Simulation summary

| Formula | System | Functional | Remark | Ferroelectric switching barrier [meV per formula unit] | Energy offset of the reversed-polarization state from the starting state, without dopant migration [meV per formula unit] | Half the switched polarization along c [μC cm⁻²] |
|---|---|---|---|---|---|---|
| polar orthorhombic (Pca21) Hf0.5Zr0.5O2 with Ga on 12.5% of the cation sites and Nb on 12.5% of the cation sites | stress-free, one quasi-random Hf12Zr12Ga4Nb4O64 cell, uniform polarization reversal through the tetragonal structure | r²SCAN+rVV10 | not checked against measurements; the tetragonal structure is distorted | 15.2 | -13.1 | 34.5 |